First-principles data

Calculations on Sc5PdGa4 [P4/mmm] with GGA-PBEsol yield a density of electronic states g(E) within roughly 0.2 eV on either side of the Fermi level of 0.434 states/eV per atom.
With GGA-PBEsol, we obtain for ordered ZnSe0.125Te0.875 [Pmm2] a ΔHf of -0.42 eV per atom.
With HSE, we obtain for Y2NiF8 [C2/m] a largest local spin magnetic moment μ_spin of 1.793 μB.
Calculations on SrPb2B3P3O15 [C2] with TM (remark: doubtful) yield a reciprocal of the direction-averaged inverse hole effective mass of 2.050 mₑ.
With HSE, we obtain for Ti8C3N5 [P-1] a density of electronic states g(E) within roughly 0.4 eV on either side of the Fermi level of 0.277 states/eV per atom.
Calculations on the (010) surface of Ni2AuAgSn4 [C2/m] (4.1 Å film) with HSE (remark: doubtful) yield a density of electronic states g(E) within roughly 0.2 eV on either side of the Fermi level of 0.422 states/eV per atom.
Calculations on a (010)-oriented surface of ZnSiO3 (zinc metasilicate) [Pnc2] (7.2 Å thick film) with optB88-vdW yield an electron affinity χ of 3.72 eV.
Calculations on a Ni-on-Hf substitution (Ni_Hf) (4-fold site) in Hf3Ge2 [P4/mbm] (substituted fraction x = 1/18) with r²SCAN yield a density of electronic states g(E) within roughly 0.4 eV on either side of the Fermi level of 0.597 states/eV per atom.